LDA gives CdHg3S3Se in R3m a cell volume per atom of 25.2 Å3/atom. HSE predicts that Ti5Pt3 in P-4m2 has a bulk modulus of 193 GPa. HSE gives Mo$_3$Si$_2$ in P4/mbm, #127 a ΔE$_f$ of -0.26 eV atom⁻¹. r2SCAN+D3(BJ)-ATM+SOC predicts that ZnTeO$_4$ in P2/c, #13 has a cell volume per atom of 11.1 Å3/atom. r²SCAN predicts that Au$_2$ZnSnS$_3$Te in Cm, #8 has a ΔE$_f$ of -0.28 eV atom⁻¹. HSE predicts that V$_2$Al$_3$ in C2/m, #12 (under uniaxial strain of -1% in the [001] direction) has a computed band-gap energy of 0.00 eV. rVV10 gives BiIn2SbTe6 in Pm (-1.5% biaxial strain in the (001) plane) a lowest optical-branch frequency at the BZ center (negative for an imaginary mode) of 32.05 cm-1. PET-OMat-S+D3(BJ) (machine-learned potential) predicts that CsRbLi3I5 in Cm has a ΔE$_f$ of -1.59 eV atom⁻¹.